Simulation summary

Crystal, Symmetry, Case, Method, Remark, Result
orthorhombic FePtNi2B2, "Fmm2, #42", -, GGA-PBEsol, -, net magnetization 0.30 μB per atom
Rb2BiOF5, I4mm, -, r2SCAN meta-GGA, -, volume per atom 19.8 Å3/atom
monoclinic Sc4PbGe3, "Cm, #8", -, r2SCAN meta-GGA, -, crystallographic density D_x 6.085 g cm⁻³; average nearest-neighbor distance ⟨d_NN⟩ 2.757 Å; lattice parameter along the a axis 8.174 Å; cell length b 7.807 Å; c-axis length 5.566 Å; interaxial angle β in the conventional cell 111.6 deg
rhombohedral Mg5SSeTe3, "R3m, #160", +0.8% [0001] uniaxial strain, DFT-LDA, -, volume per atom 29.4 Å3/atom
OsGa, Pm-3m, -, WC, -, electronic density of states near the Fermi level (within about 0.2 eV) 0.722 states/eV per atom; mean carrier speed at the Fermi energy 6.362 10⁵ m/s
WMo3Se8, P-6m2, +0.75% uniaxial strain along [11-20], rVV10, -, lowest zone-center optical phonon frequency (negative if imaginary) 15.34 1/cm
tetragonal Y2PtNi, "P4/mmm, #123", -, HSE06 hybrid DFT, -, electronic density of states near the Fermi level (within about 0.2 eV) 0.484 states/eV per atom; Hill shear modulus 39.40 GPa; aggregate Young's modulus Y (VRH) 104.3 GPa; elastic stiffness coefficient c11 164.8 GPa; elastic stiffness coefficient c12 63.72 GPa; elastic stiffness coefficient c13 66.19 GPa
trigonal Ga3N2As, "P3m1, #156", -, mBEEF, -, electronic density of states near the Fermi level (within about 0.4 eV) 0.080 states/eV per atom
tetragonal Cd3Hg2Se5, "I-4m2, #119", +2% [100] uniaxial strain, DFT-LDA, -, volume per atom 27.9 Å3/atom
orthorhombic La2InGa3Al4, "Amm2, #38", -, r2SCAN meta-GGA, -, lattice parameter along the a axis 6.189 Å; cell length b 6.160 Å; c-axis length 11.18 Å; crystallographic density D_x 5.532 g cm⁻³; average nearest-neighbor distance ⟨d_NN⟩ 2.740 Å; minimum first-shell distance around In 2.678 Å
monoclinic CdHgZn2S4, "Cm, #8", -1.5% [010] uniaxial strain, GGA-PBEsol, -, volume per atom 21.8 Å3/atom
tetragonal Ba2CrSbSO5, "I4mm, #107", -, SevenNet-0 (machine-learned potential), without LO-TO splitting, top zone-centre optical mode 618 1/cm
tetragonal TiIr2In, "P4/mmm, #123", at the lattice parameters of ScIr2In, vdW-DF2, -, computed E_g 0.00 eV
tetragonal MgCdGe2P4, "I-4, #82", -, GGA-PBEsol, -, computed E_g 1.34 eV
Nb2AlN, R-3m, -, MS-B86bl, -, volume per atom 14.2 Å3/atom
monoclinic Sn2PbSiO8, "C2/m, #12", at the lattice parameters of Sn2GeSiO8, r2SCAN meta-GGA, -, average nearest-neighbor distance ⟨d_NN⟩ 1.853 Å; average nearest-neighbor distance at the 6-coordinate Pb site 2.091 Å
Cs3KAu2P2, Pm, -, r2SCAN meta-GGA, -, ΔH_f -0.57 eV/atom
orthorhombic Na3Li3H4At2, "C222, #21", -, GGA-PBEsol, -, directionally averaged hole effective mass (harmonic mean) 0.738 m₀; Hill shear modulus 14.17 GPa; aggregate Young's modulus Y (VRH) 35.34 GPa; frequency of the highest optical mode at Γ in the computed cell 860.4 1/cm; mixing enthalpy with respect to I4/mmm Na3H2At and I4/mmm Li3H2At 2.767 meV atom⁻¹; Poisson's ratio ν_H in the Hill approximation 0.247
trigonal In2Ga2S3Te, "P3m1, #156", -, DFT-LDA, -, lowest zone-center optical phonon frequency (negative if imaginary) 17.68 1/cm
AlAs, -, "+1.5% (110) biaxial strain, out-of-plane dimension fixed", DFT-LDA, -, strain energy E_s 5.488 meV atom⁻¹; average in-plane stress (σ_xx + σ_yy)/2 (tensile > 0) 2.568 GPa
rhombohedral Cd4S2SeTe, "R3m, #160", -, r2SCAN meta-GGA, -, crystallographic density D_x 5.241 g cm⁻³; average nearest-neighbor distance ⟨d_NN⟩ 2.605 Å; lattice parameter along the a axis 4.318 Å; c-axis length 42.41 Å; average nearest-neighbor distance at the 4-coordinate Cd site 2.651 Å
orthorhombic GaAlAsSb, "Pmm2, #25", at 3 GPa, r2SCAN meta-GGA, without LO-TO splitting, top zone-centre optical mode 366 1/cm
D03 Fe3Ga, "Fm-3m, #225", shear strain of +2.25% between the [001] and [110] directions, SevenNet-l3i5 (machine-learned potential), -, strain energy E_s 1.630 meV atom⁻¹; shear stress 1.962 GPa
triclinic KCdSbBr3Cl3, "P1, #1", -, GGA-PBEsol, -, Hill shear modulus 4.94 GPa; aggregate Young's modulus Y (VRH) 13.18 GPa; frequency of the highest optical mode at Γ in the computed cell 224.9 1/cm; mixing enthalpy with respect to P312 KCdSbCl6 and P312 KCdSbBr6 -0.297 meV atom⁻¹; Poisson's ratio ν_H in the Hill approximation 0.335; longitudinal sound speed in the polycrystalline material 2.381 km s⁻¹
trigonal LaYCu2Si2, "P-3m1, #164", -, vdW-DF2, -, volume per atom 21.4 Å3/atom
tetragonal Sr4PbTeSe4, "I4/m, #87", -, SevenNet-l3i5 (machine-learned potential), -, Hill shear modulus 18.79 GPa; aggregate Young's modulus Y (VRH) 48.16 GPa; elastic stiffness coefficient c11 71.85 GPa; elastic stiffness coefficient c12 22.36 GPa; elastic stiffness coefficient c13 15.29 GPa; elastic stiffness coefficient c33 81.56 GPa
trigonal In2Al4P3As3, "P3m1, #156", -, mBEEF, -, volume per atom 23.4 Å3/atom
rhombohedral KCu2BiCl6, "R-3, #148", -, r2SCAN meta-GGA, -, lattice parameter along the a axis 6.889 Å; c-axis length 21.10 Å; crystallographic density D_x 3.377 g cm⁻³; average nearest-neighbor distance ⟨d_NN⟩ 2.362 Å; average distance between Cu and its 3 nearest neighbours 2.221 Å
cubic PdAl2F6, "Fm-3m, #225", -, HSE06 hybrid DFT, -, computed E_g 1.42 eV
tetragonal NiAl4Ga, "P4/mmm, #123", at the lattice parameters of NiAl4Si, DFT-LDA, -, electronic density of states near the Fermi level (within about 0.2 eV) 0.249 states/eV per atom
Ag2Sb2O7, C2/m, -, MACE-MPA-0 (machine-learned potential), doubtful: it relaxed to a cell whose proportions differ from the given one's by over 8%; without LO-TO splitting, top zone-centre optical mode 754 1/cm
HfZrVN3, P63mc, -, r2SCAN meta-GGA, -, ΔH_f -1.52 eV/atom